Computed values

* TaWN2 (P-6m2): DFT-PBEsol energy of formation -0.8 eV per atom
* HfSTe, two-dimensional crystal: DFT (LDA) (remark: doubtful: it includes the strain energy of another functional's geometry) energy of formation -1.0 eV per atom
* MgZnSi2O6 (Cm), m/n superlattice, m = 1, n = 1: revPBE energy of formation -2.1 eV per atom
* GaAlNAs (P3m1): PET-OMat-S (machine-learned potential) energy of formation -0.3 eV per atom
* WMoSe4 (P-6m2): DFT-PBE (remark: doubtful: it includes the strain energy of another functional's geometry) energy of formation -0.6 eV per atom
* AlCNi3 (Pm-3m): LAK (remark: doubtful: it includes the strain energy of another functional's geometry) energy of formation -0.1 eV per atom
* AgCuNiSn (Pm), 4 + 4 superlattice: DFT-PBEsol energy of formation 0.0 eV per atom
* Fe2Co2PdPtNi2 (R3m), m/n superlattice, m = 2, n = 2: DFT-r2SCAN (remark: doubtful: it includes the strain energy of another functional's geometry) energy of formation 0.1 eV per atom